Computed values

Mg₇CdTa₁₆O₄₈ (space group Fmmm) / HSE06 hybrid DFT / magnetization M 0.00 Bohr magnetons per atom
Ag2CdS2 (space group P21/c) / r2SCAN+rVV10 / magnetization M 0.00 Bohr magnetons per atom
marcasite-type ruthenium diarsenide (space group Pnnm) / r2SCAN+rVV10 / magnetization M 0.00 Bohr magnetons per atom
calcium manganese pyrophosphate (CaMnP₂O₇) (space group P1̄) / r2SCAN+U / magnetization M 0.00 Bohr magnetons per atom
Co₂₄Ni₅ (space group I4̄3m) / r2SCAN meta-GGA / magnetization M 1.62 Bohr magnetons per atom
Zn₂SiTe₄ (space group I4̄) / r2SCAN meta-GGA / magnetization M 0.00 Bohr magnetons per atom
SrHgIn₃ (space group I4mm) / r2SCAN+rVV10 / magnetization M 0.00 Bohr magnetons per atom
CaMn₂Sb₂ (space group P3̄m1) / r2SCAN+rVV10 / magnetization M 0.00 Bohr magnetons per atom
scandium niobate (ScNbO₄) (space group C2/m) / HSE06 hybrid DFT / magnetization M 0.00 Bohr magnetons per atom
Rb₁₆K₇CrRh₈Cl₄₈ (space group P1) / r2SCAN meta-GGA (remark: the magnetic order is undecided) / magnetization M 0.04 Bohr magnetons per atom
ScMg₃Zn₄ (space group P4/mmm) / r2SCAN meta-GGA / magnetization M 0.00 Bohr magnetons per atom
MnSbSe4 (space group C2/m) / optB86b-vdW (remark: the magnetic order is undecided) / magnetization M 0.40 Bohr magnetons per atom
GdWO₄Cl (space group C2/m) / r2SCAN meta-GGA (remark: the magnetic order is undecided) / magnetization M 0.00 Bohr magnetons per atom
Au₉Ge₂O₈(NO₃) (space group P1) / r2SCAN meta-GGA / magnetization M 0.00 Bohr magnetons per atom
Sc₂Au₂Tl (space group P4/mbm) / r2SCAN+rVV10 / magnetization M 0.00 Bohr magnetons per atom
La3Sn (space group Pm-3m) / r2SCAN meta-GGA (remark: the magnetic order is undecided) / magnetization M 0.21 Bohr magnetons per atom